Simulation summary

- orthorhombic Sc23SbTe12S24 in Pmm2: HSEsol calculated density 3.89 g/cm^3
- cubic Ti4Co7Ge4 in Fd-3m: r2SCAN calculated density 7.81 g/cm^3, decomposition energy (negative if stable) 35 meV/atom, cohesive energy Ec 4.97 eV per atom, D(EF) 0.23 per eV per atom
- rhombohedral FeMo(BO3)2 in R-3: r²SCAN+U calculated density 4.68 g/cm^3, decomposition energy (negative if stable) -6 meV/atom
- cubic Hf6Pd16Ge7 in Fm-3m: LDA calculated density 12.26 g/cm^3, decomposition energy (negative if stable) 94 meV/atom, D(EF) 0.43 per eV per atom
- hexagonal Hf3NbC4 in P6_3/mmc: PBEsol calculated density 11.81 g/cm^3, decomposition energy (negative if stable) 55 meV/atom, D(EF) 0.21 per eV per atom
- orthorhombic Ta2B2Bi in Pmmn: r2SCAN calculated density 12.69 g/cm^3, decomposition energy (negative if stable) 220 meV/atom, cohesive energy Ec 6.60 eV per atom, D(EF) 0.36 per eV per atom
- orthorhombic HfSnO4 in Pmma: r2SCAN calculated density 8.10 g/cm^3, decomposition energy (negative if stable) 22 meV/atom, cohesive energy Ec 6.31 eV per atom
- trigonal SrRu2O6 in P-31m: r2SCAN calculated density 5.17 g/cm^3, decomposition energy (negative if stable) -48 meV/atom, cohesive energy Ec 5.16 eV per atom